compound & system & theory & remark & O 1s binding energy shift in the initial-state approximation, relative to the O mean in the pristine film [eV] & initial-state O 1s core-level shift (CLS) from the same atom's binding energy in the pristine structure [eV] \\
\hline
low-density a-InGaZnO$_{4}$ model with ρ = 5.53 g·cm⁻³ & O atom (bonded to 3 In and 1 Ga; 2.43 Å from the defect) at an O vacancy (charge 0; the missing O was bonded to 3 In and 1 Ga; nearest metals In at 1.5 Å, Ga at 1.8 Å, In at 2.6 Å, In at 2.7 Å and Ga at 3.2 Å) & DFT (r2SCAN) & not checked against measurements; a learned potential made the glass; includes a lasting rearrangement of the glass; with the core hole its sign may differ & 0.44 & 0.23 \\